Simulation summary

Compound  System  Theory  Remark  Electron affinity (EA) [eV]
ScGe2SbSe5  two-dimensional structure, biaxial strain ε∥ = +3%  GGA-PBE  doubtful  4.6
GeYSbSe4  two-dimensional structure  HSE06@PBE  -  4.4
GeTe  sheet, +2% biaxial strain in its plane  r2SCAN meta-GGA  -  3.5
hafnium nitride bromide (HfNBr)  two-dimensional structure  revTPSS  -  4.0
Ge2SeTe  sheet, +2% uniaxial strain in its plane, at right angles to a shortest lattice vector, other dimensions held  PBE0@PBE  -  3.1
InAgI2  two-dimensional structure  DFT-LDA  -  3.7
germanium selenide (GeSe)  two-dimensional structure, lattice parameters set to GeS values  r2SCAN meta-GGA  -  3.4
Sc6SSe4Te4  two-dimensional structure  PBEsol0  -  4.5